Q: What does ωB97M-V//ωB97X-D3(BJ) give for the gas-phase dissociative ionization e⁻ + SnClBr → SnBr + Cl⁺ + 2 e⁻ (remark: not checked against measurements)?
A: The 0 K thermochemical threshold energy is 16.86 eV.

Q: What does PBEsol on HSE06 geometries give for Mg on Si's site next to interstitial H in alpha-quartz SiO2 in P3221 (charge 0, spin 1/2, about C1 symmetry, nucleus: O with 1 Si at 1.62 Å and 1 Mg at 1.87 Å, 2.61 Å from the atom with the most spin)?
A: The ¹⁷O isotropic hyperfine coupling constant is -19.2 MHz, the oxygen-17 anisotropic hyperfine constant b, defined by A∥ = a + 2b is -60.1 MHz, the ¹⁷O quadrupole coupling constant is -5.64 MHz and the Voronoi spin population of the atom is 0.400 electrons.

Task: estimate the r²SCAN ΔSCF on HSE06 geometries result for an Al atom (bonded to 3 N at 1.89 to 1.98 Å and 1 Ga at 2.68 Å; 1.8 Å from the defect's centre; 6.2 Å into the Al0.25Ga0.75N from the interface at the Ga face (0001) of Al0.25Ga0.75N) at an N vacancy (charge -1; 6.1 Å into the Al0.25Ga0.75N from the interface at the N face (000-1) of Al0.25Ga0.75N) in a stack of (0001) Al0.25Ga0.75N capped with Al2O3 (remark: atoms' shifts narrowly missed their lab check; one small model of the interface; the glass has partly ordered; the frozen core made Al's shifts 12% off in test molecules).
Answer: Al 2p binding energy minus its average over interior sites of the Al0.25Ga0.75N without the defect -0.65 eV

Task: estimate the rev-vdW-DF2 result for an adlayer of ScCp on Al/Sc-terminated Al3Sc(111) (2.03 nm² cell).
Answer: work function at an adsorbate density of 0.5 nm⁻² 4.05 eV, mean atoms-in-molecules (Bader) net charge per adsorbate at 0.5 per square nanometre 0.78 e, work function at an adsorbate density of 1.0 nm⁻² 3.81 eV, mean atoms-in-molecules (Bader) net charge per adsorbate at 1.0 per square nanometre 0.68 e, work function at an adsorbate density of 1.5 nm⁻² 3.77 eV and mean atoms-in-molecules (Bader) net charge per adsorbate at 1.5 per square nanometre 0.69 e

Task: estimate the r²SCAN+rVV10 result for WF6 adsorbed on a full inhibitor layer of butanethiol (bound by BuSH → C4H9S* + ½ H2; 5.6 per nm²) on TiN(100) (clean surface) (slab cell with a surface area of 1.78 nm²) (remark: not checked against measurements; its electronic state is in doubt; the reference layer relaxed to a lower form).
Answer: adsorption energy for molecular (undissociated) adsorption, negative if favorable -0.48 eV

Task: estimate the r²SCAN-D4//ωB97X-D3(BJ) result for the gas-phase dissociative electron attachment e⁻ + GaMe2(CF3) → GaMe2⁻ + CF3 (remark: not checked against measurements).
Answer: 0 K thermochemical threshold energy 2.17 eV

Q: What does optB88-vdW//rev-vdW-DF2 give for adsorbed Mo(C6H6)2 on Mo(110) with preadsorbed O at 4.6 atoms/nm² (lateral cell area: 1.75 nm²) (remark: the same calculation in rev-vdW-DF2 missed its lab check on clean surfaces)?
A: The adsorption energy, with more negative values meaning stronger binding is -1.75 eV and the change in E_ads with respect to the pristine surface (positive = less strongly bound) is 0.13 eV.

Q: What does r²SCAN-D4/SMD//B3LYP-D4 give for the aqueous cleavage of the Si-O bond of SiF3-OSi(CH3)3 (a cluster model of a silylated oxide or low-k film) by water (3 further explicit waters, in pure water, associative path) (remark: this method missed its lab check)?
A: The Int3 adduct free energy vs. free reactants (25 °C) is 23.5 kJ/mol, the Gibbs free energy change at 25 °C on going from the separated reactants to transition state 4 (breaking of the Si-O bond) is 39.1 kJ/mol and the ΔG of the product complex vs. separated reactants (25 °C) is 19.9 kJ/mol.

Task: estimate the CCSD(T)//ωB97X-D3(BJ) result for the gas-phase dissociation Et2S → CH3CH2S + C2H5 (parent molecule: diethyl sulfide) (remark: not checked against measurements).
Answer: bond strength (BDE, 0 K) 3.05 eV

Task: estimate the r²SCAN result for a Zn atom (bonded to 4 O; 2.66 Å from the defect) at interstitial H (charge -1; as H on metal; nearest metals Zn at 1.7 Å, Zn at 1.7 Å, Zn at 2.6 Å, Zn at 2.6 Å and Zn at 2.7 Å) in amorphous In-Zn oxide (In:Zn = 1:3) (remark: not checked against measurements; a learned potential made the glass; usually not the lowest form at this charge; without the cell's charged background, about 0.2 eV higher per unit of positive charge; with the core hole its sign may differ).
Answer: initial-state chemical shift of the Zn 1s binding energy from its mean in the defect-free film 0.06 eV and initial-state Zn 1s core-level binding energy shift relative to the same atom in the defect-free structure -0.23 eV

Q: What does B2GP-PLYP-D3(BJ)//ωB97X-D3(BJ) give for the SnO⁺ + H + 2e⁻ channel in electron ionization of gaseous Sn(O)H (remark: not checked against measurements)?
A: The 0 K thermochemical threshold energy is 10.14 eV.

Task: estimate the LAK ΔSCF on r²SCAN geometries result for an O atom (neighbours Ga at 1.84 Å (which has 4 O), Zn at 1.99 Å (4 O), Zn at 2.02 Å (4 O)) in amorphous indium gallium zinc oxide with an atomic ratio of In:Ga:Zn = 1:1:4 (sample 1, generated by quenching, no defect introduced) (remark: not checked against measurements; a learned potential made the glass).
Answer: XPS chemical shift ΔEb of the O 1s level relative to its mean in the defect-free film -0.33 eV